* Bi3O7Te (C222_1, orthorhombic): r2SCAN meta-GGA spin polarisation of the current, negative for the minority spin 0.00 %, lowest plasma frequency of any direction 0.64 eV, highest plasma frequency of any direction 2.22 eV, resistivity times mean free path 76.7 10⁻¹⁶ Ω m², resistivity times mean free path, along the best axis 30.2 10⁻¹⁶ Ω m², resistivity times mean free path, along the worst axis 347.1 10⁻¹⁶ Ω m²